Computed values

Compound  Symmetry  System  Method  Mean bond length d_P–Ge from the defect P to its 3 nearest Ge atoms (64-atom host supercell, 1×1×1 k-mesh) [Å]
diamond-cubic Ge  Fd-3m, #227  substitutional P paired with substitutional In (P_Ge–In_Ge), experimental lattice constants, q = 0, C_3v point group  RPBE  2.387